{"compound": "Hf1 In1 Ti2", "space_group": "#123", "method": "PBEsol", "lowest optical phonon at the zone centre (negative if imaginary) [cm⁻¹]": 122.9}
{"compound": "H2 I2 O1 S1 Sn2", "space_group": "#8", "method": "r²SCAN+rVV10", "formation energy [eV per atom]": -0.73}
{"compound": "LiInC", "space_group": "F-43m", "method": "PET-OMat-S+D3(BJ) (machine-learned potential)", "remark": "without LO-TO splitting", "highest zone-center phonon frequency [cm⁻¹]": 392}
{"compound": "As1 F3 O4 Sn3", "space_group": "#146", "system": "same cell size and shape as Sn3PO4F3", "method": "r2SCAN", "lowest optical phonon at the zone centre (negative if imaginary) [cm⁻¹]": 61.83, "mean electronic relative permittivity": 3.653, "long-wavelength refractive index (mean over directions)": 1.911, "birefringence (extraordinary less ordinary index)": 0.023}